DFT results

* one adsorbed ruthenium atom at a step with a triangular microfacet (B type) on the (111) surface of gold: r2SCAN+rVV10 (remark: this method missed its lab check on barriers; the adatom is metastable, as it's lower once it enters or rearranges the surface; a lower route may have been missed) downhill hopping barrier across the step, from the upper edge 0.555 eV